{"formula": "solid MgF2", "sg": "P42/mnm", "case": "etch reaction MgF2(s) + 2 H2O(g) → Mg(OH)2(g) + 2 HF(g)", "xc": "rev-vdW-DF2//r2SCAN+rVV10", "remark": "only r2SCAN+rVV10 has a lab check's verdict", "overall energy of reaction per atom etched [eV]": 5.18}
{"formula": "IGZO", "sg": "P2/m", "case": "magnesium at the zinc position adjacent to a vacancy on the zinc sublattice (Mg_Zn–V_Zn), ordered cation arrangement, net magnetization 1 μB (q = -1), 0 μB (q = -2)", "xc": "DD-r2SCAN", "remark": "one charge is never the lowest (negative U); the carrier changes its orbital on the way; such barriers missed their lab check, and real ones can be far lower", "classical thermal barrier for electron capture from the 1D configuration-coordinate model, starting charge state -1 [eV]": 0.10, "nonradiative electron capture barrier in the Marcus approximation, charge state -1 before capture [eV]": 0.17, "hole capture barrier from Marcus theory (initial charge state -2) [eV]": 0.04}
{"formula": "4H-silicon carbide", "case": "vanadium at the silicon position adjacent to an interstitial hydrogen atom, 4H polytype, charge +1, spin 1/2, on the quasi-cubic site of Si, about C1 symmetry, nucleus: Si with 4 C at 1.85 to 1.95 Å and 1 V at 2.62 Å, 2.62 Å from the atom with the most spin", "xc": "hybrid DFT (HSE06)", "remark": "the isotropic part lacks core polarization", "A_iso(²⁹Si) [MHz]": -33.0, "anisotropic part b of the silicon-29 hyperfine interaction (where A∥ = a + 2b) [MHz]": -1.12}
{"formula": "dissociation of adsorbed CHCHCCHC to adsorbed CHCCHC and CH on Si-terminated HfSi(210) (lattice constants b < c < a)", "xc": "optB88-vdW//rev-vdW-DF2", "remark": "the same calculation in rev-vdW-DF2 missed its lab check", "intrinsic activation energy of the surface step, from the adsorbed reactant [eV]": 1.56}
{"formula": "AlN(10-10) with one OH adsorbed at each top-layer Al site and one H at each top-layer N site", "case": "surface O atom (bonded to H and Al, and to Hf of the adsorbate; accepting an H bond from N, donating an H bond to O; level with the adsorbate-free surface's top heavy atom) beside reacted Hf(NMe2)4 (split into C6H18HfN3 (on O) and C2H7N (with H from the slab, with no bond to the surface)), areal coverage of 1.08 per square nanometer", "xc": "r2SCAN+rVV10", "remark": "the surface is metastable, as it has a lower form; other products may be lower", "d_O-H [Å]": 0.97, "d_O-Al [Å]": 1.76, "surface–adsorbate O–Hf bond length [Å]": 2.39, "H···acceptor distance of the hydrogen bond accepted from N [Å]": 2.15, "H···O distance as donor D in D–H···O [Å]": 2.18}
{"formula": "the reaction SiH3N(CH3)2* → N(CH3)2* + SiH3* on Si-terminated tetragonal WSi2(112) precovered with 6.4 Br per nm²", "case": "1.24 nm² cell", "xc": "optB88-vdW//rev-vdW-DF2", "remark": "the same calculation in rev-vdW-DF2 missed its lab check on clean surfaces' barriers; the surface itself rearranges; the layer has a lower arrangement that the search missed", "intrinsic activation energy of the surface step, from the adsorbed reactant [eV]": 2.01}
{"formula": "a Ga dangling bond (backed by three N) with added NH2 near the interface of Si3N4 on the polar faces of Al0.25Ga0.75N", "case": "0.6 Å into the Al0.25Ga0.75N from interface 1, the metal face, (0001), of Al0.25Ga0.75N against Si3N4", "xc": "HISS", "remark": "one site in one model; shallow levels aren't counted; a lower structure may be missing; the passivant also bonds to other atoms; the carrier is trapped on other atoms nearby; its depth differs with its charge", "energetically favoured charge state with E_F at the top of the Al0.25Ga0.75N valence band [e]": 2, "stable charge q at the Al0.25Ga0.75N conduction-band edge Fermi level position [e]": 0.00}
{"formula": "monoclinic ZrO2", "sg": "P21/c", "case": "N on O's site next to Ta on Zr's site, charge +1, spin 1/2, on the O site with 3 Zr at a mean 2.09 Å, about C1 symmetry, nucleus: Zr with 6 O at 2.03 to 2.26 Å and 1 N at 2.25 Å, 2.25 Å from the atom with the most spin", "xc": "PBEsol on HSE06 geometries", "remark": "this charge is never the stable one", "Voronoi atomic spin population ρ [electrons]": -0.007}
{"formula": "hydroxylated (0001) slab of wurtzite ZnO (bridging OH: 5.6 nm⁻²)", "case": "O atom (in ClHOSn; bonded to H and Sn, and to Zn of the surface; donating an H bond to O) of the adsorbed product of the step O-SnCl3* + H2O → O-SnCl2(OH)* + HCl (earlier: SnCl4 binds at O-H and loses Cl as HCl), areal coverage of 0.92 per square nanometer", "xc": "r2SCAN ΔSCF on r2SCAN+rVV10 geometries", "remark": "its lab check passed, but had no case like this; the slab has an unscreened polarization field; the product may have lower forms", "relaxation contribution to the O 1s chemical shift with respect to the substrate peak [eV]": 0.93}
{"formula": "(110)-oriented Si with an otherwise H-saturated surface", "case": "reaction Ga(CH3)2* + H* → GaCH3* + CH4(g) (elimination from an adsorbed fragment; the group's CH3 leaves with the other site's H, and its Ga atom bonds to that site) at two bonded surface atoms (Si-Ga(CH3)2 and Si-H), lateral cell size 1.25 nm²", "xc": "r2SCAN+rVV10", "remark": "its k-points omit Γ, so the gap may be too wide", "highest occupied orbital energy E_HOMO of the unreacted slab (vacuum level at zero) [eV]": -5.12, "vacuum-aligned lowest empty level of the slab before the surface reaction [eV]": -3.08, "vacuum-referenced highest occupied level of the reacted slab once any volatile product has desorbed [eV]": -4.72}
{"formula": "hydroxylated rutile SnO2(110) slab, 4.7 terminal OH and 4.7 μ-OH per nm²", "case": "surface O atom (bonded to 2 Sn, and to Ga of the adsorbate; 0.7 Å below the adsorbate-free surface's top heavy atom; one of 2 alike) beside the adsorbed product of the step O-H* + O-GaMe2* → (O)2GaMe* + CH4 (earlier: GaMe3 binds at O-H and loses Me as CH4), areal coverage of 0.78 per square nanometer", "xc": "PBEsol ΔSCF on r2SCAN+rVV10 geometries", "remark": "its lab check passed, but had no case like this; the product may have lower forms", "E_B(O 1s) (adsorbate-free surface E_vac = 0, calibrated to one experimental line) [eV]": 535.44, "O 1s binding energy shift relative to the substrate peak [eV]": -0.50}
{"formula": "alpha-Al2O3", "sg": "R-3c", "case": "S on O's site, charge 0, C2 symmetry, atom: the defect's S, with 4 Al as neighbours", "xc": "DFT (r2SCAN)", "largest wavenumber from the one-atom partial Hessian (rest of the lattice frozen) [cm^-1]": 590, "ν̃_E (intermediate-stiffness axis, all other atoms fixed) [cm^-1]": 505, "Einstein wavenumber along the softest principal axis (all other atoms fixed) [cm^-1]": 335}
{"formula": "α-germanium", "case": "substitutional gold impurity (Au_Ge), at the measured lattice, charge +1, atom: Ge with 3 Ge at 2.42 to 2.47 Å and 1 Au at 2.48 Å, 2.5 Å from the defect", "xc": "DFT (r2SCAN)", "remark": "the ground state's spin is unsure", "net Bader charge on Ge in the ground state [e]": 0.17, "Δq_Bader(Ge) relative to the pristine bulk [e]": 0.17}
{"formula": "amorphous In-Ga oxide (In:Ga = 3:1)", "case": "In atom (neighbours O at 2.12, 2.15, 2.18, 2.26 and 2.34 Å; H at 1.90 Å; nearest metal In at 3.22 Å; 1.9 Å from the defect) at two interstitial H from a split H2 (charge 0; as one H on metal and a hydroxyl; the metals nearest to either H are In at 1.9 Å, In at 2.4 Å, Ga at 2.4 Å, In at 2.5 Å and In at 2.9 Å)", "xc": "DFT (r2SCAN)", "remark": "such values missed their lab check, which had only other elements; a learned potential made the glass", "¹¹⁵In quadrupolar coupling constant C_Q [MHz]": 106, "quadrupole asymmetry parameter η": 0.47}
{"formula": "alpha-gallium oxide", "case": "arsenic at the gallium position (As_Ga), defect charge of +2", "xc": "r2SCAN + T-matrix", "remark": "not checked against measurements; the defect's scattering is probably a little low; a charged defect's resonance can depend on the cell's size", "lowest resonance frequency in phonon scattering from the phase shifts, including broad resonances [THz]": 4.1}
{"formula": "bare Ru(0001)", "case": "O atom (bonded to C and Ru, and to Ru of the surface; O-C 1.39 Å, O-Ru 2.08 Å, O-surface Ru 2.04 Å) of intact adsorbed Ru(acac)3, coverage 0.63 per nm²", "xc": "r2SCAN ΔSCF on r2SCAN+rVV10 geometries", "remark": "its lab check passed, but had no case like this; partly dissociated, with a bond stretched by over 18%", "O 1s core-level binding energy (CLBE, Fermi-level reference, aligned to one measured peak) [eV]": 531.17}